DFT results

## BaMn2P2(101) (space group #139), film 3.6 angstroms in thickness
vdW-DF-C09 results
WF: 3.7 eV

## ordered IrAl0.25Ga0.75 (space group #229)
PET-OMAD-S (machine-learned potential) results
formation energy: -0.5 eV/atom

## AgAl(11-20) (space group #166), film 7.3 angstroms in thickness
optB88-vdW results
surface energy γ: 0.8 J m-2

## CoAg (space group #187)
PBE results
magnetization M: 0.9 μB/atom

## RbSbF6 (rubidium hexafluoroantimonate) (space group #148), (11-20) surface, film 11.6 angstroms in thickness
r2SCAN results
valence band maximum below the vacuum level: 10.2 eV

## Fe2Co21B6 (space group #225)
r2SCAN results
DOS within ~0.4 eV of E_F: 0.945 states/eV per atom
near-E_F spin polarization: -62.88 %
maximum site-projected spin moment: 3.141 μ_B

## CdZn2S2Se (space group Imm2), (100) surface, 7.9 Å film
PBEsol results
average nearest-neighbor distance: 2.339 Å
separation of the film's two opposite outermost atomic planes: 6.430 Å
minimum interatomic distance: 2.270 Å

## CaPbF4 (space group R-3m), In substituting for Pb, under -1% of biaxial strain in the (0001) plane ({111} on the underlying cubic axes), 1 in 4
PBEsol results
a-axis length: 3.971 Å
c: 19.62 Å
average bond length at the dopant site (8 nearest neighbors): 2.435 Å
relative change in volume per atom: -1.150 %

## 1T-hafnium disulphide (space group #164), freestanding sheet, 3-layer slab
PBE+D3(BJ) results
average nearest-neighbor distance: 2.543 Å
thickness d from the bottommost to the topmost atom: 14.47 Å
mean interlayer spacing ⟨d⟩: 5.777 Å

## TaGe2 (space group P6222), (0001) surface, 6.7 Å film
PBEsol results
WF: 4.4 eV

## Hf2Zr2CN3 (space group #164)
PBEsol results
DOS within ~0.4 eV of E_F: 0.262 states/eV per atom

## CeTe (space group Fm-3m), (001) surface, 12.5 Å film
PBEsol results
WF: 3.1 eV